According to HSE06 hybrid DFT, a slab cut parallel to the (10-10) plane of LaRhGa intermetallic (around 12 Å in thickness, indices relative to the ordered structure's axes) has a near-Fermi-level density of states (DOS, window half-width ≈ 0.2 eV) of 0.589 states/eV per atom.
According to HSE06 hybrid DFT, RbH2SeI in Pmma (remark: doubtful: it relaxed to a cell whose proportions differ from the given one's by over 8%) has a calculated largest gap near EF of 4.545 eV and a calculated electronic gap between occupied and empty levels of 4.545 eV.